DFT results

TiSiO4 (space group Pmma), +2.25% biaxial strain in the (001) plane by rigid-ion Morse (force field) => volume per atom 20.2 Å³ per atom
hafnium ditelluride (HfTe2) (space group P-3m1) by DFT-LDA => mean density of states in a window of roughly ±0.2 eV centred on E_F 0.314 states/eV per atom